C40 TaSi2 in No. 181
functional: DFT (LDA)
remark: doubtful: it includes the strain energy of another functional's geometry
ΔE_f: -0.58 eV per atom
expt.: formation enthalpy -119.2 kJ/mol (hexagonal)